Simulation summary

- RbHgAlF6 [P312]: N12 (remark: doubtful) directionally averaged hole effective mass (harmonic mean) 6.261 m0
- LuKTe2 [R-3m, #166]: r2SCAN total (electronic + ionic) dielectric constant 11.7
- LiN3 [C2/m]: MN12-SX calculated bandgap 5.11 eV
- SnMgTe2 [R-3m, #166]: r²SCAN+rVV10 average volume per atom 29.0 Å³ per atom
- SnFeSi [I4/mmm, #139]: WC density of electronic states g(E) within roughly 0.4 eV on either side of the Fermi level 0.603 states/eV per atom, spin polarisation near the Fermi level 24.07 %, maximum local spin moment 0.358 Bohr magnetons
- La2SSeH2 [P-3m1, #164]: HSE12 calculated bandgap 3.21 eV
- L12 Rh3Ti: PBEsol lowest optical-branch frequency at the BZ center (negative for an imaginary mode) 173.3 cm^-1
- AlYO3 [P21/m, #11]: r²SCANh calculated bandgap 5.75 eV